Fe2BeGe2 (space group No. 62) / r2SCAN / K_0: 121 GPa